Computed values

| compound | space group | system | theory | remark | result |
|---|---|---|---|---|---|
| Bi2RuFeO6 | R3 | -3.6% biaxial strain in the (0001) plane, other dimensions held | MACE-MPA-0 (machine-learned potential) | - | energy relative to the unstrained cell 34.85 meV/atom; mean in-plane stress, positive in tension -13.51 GPa |
| LiFe2ZnAs2 | Pmma | +2% biaxial strain in the (001) plane, other dimensions held | DFT-PBEsol | doubtful | energy relative to the unstrained cell 7.453 meV/atom |
| PdAu4 | C2/m | +3% biaxial strain in the (010) plane, other dimensions held | EAM (force field) | - | energy relative to the unstrained cell 30.84 meV/atom; mean in-plane stress, positive in tension 9.116 GPa |
| BST50 | P4/mmm | -1% uniaxial strain along [110] | MACE-MPA-0 (machine-learned potential) | - | energy relative to the unstrained cell 0.947 meV/atom; uniaxial stress, positive in tension -2.420 GPa |
| CoNiCu | I4mm | -1% uniaxial strain along [110] | PET-OMat-S (machine-learned potential) | - | energy relative to the unstrained cell 0.402 meV/atom; uniaxial stress, positive in tension -1.156 GPa |
| BaSrRu2O6 | Amm2 | +4.5% shear strain between [001] and [010] | SevenNet-0 (machine-learned potential) | - | energy relative to the unstrained cell 4.050 meV/atom; shear stress 2.188 GPa |
| ordered Hf0.25Zr0.75O2 | P-4m2 | -0.8% uniaxial strain along [001] | DFT-PBE | - | energy relative to the unstrained cell 0.654 meV/atom; uniaxial stress, positive in tension -2.109 GPa |
| lanthanum lutetium oxide | P21/m | -1% biaxial strain in the (001) plane | MACE-MPA-0 (machine-learned potential) | - | energy relative to the unstrained cell 1.209 meV/atom; mean in-plane stress, positive in tension -1.350 GPa |
| bcc iron | Im-3m | +3% biaxial strain in the (001) plane, other dimensions held | MEAM (force field) | - | energy relative to the unstrained cell 23.08 meV/atom; mean in-plane stress, positive in tension 9.764 GPa |
| Cs3TiF7 | P4/mbm | +2.4% biaxial strain in the (001) plane | DFT-PBE | - | energy relative to the unstrained cell 1.725 meV/atom; mean in-plane stress, positive in tension 0.515 GPa |
| GeSiO4 | P63 | -3% biaxial strain in the (0001) plane | DFT-PBE | - | energy relative to the unstrained cell 7.954 meV/atom; mean in-plane stress, positive in tension -2.365 GPa |
| Zn2Sc3AlO8 | R-3m | +2% biaxial strain in the (0001) plane, other dimensions held | PET-MAD-S 1.6 (machine-learned potential) | - | energy relative to the unstrained cell 10.93 meV/atom; mean in-plane stress, positive in tension 7.439 GPa |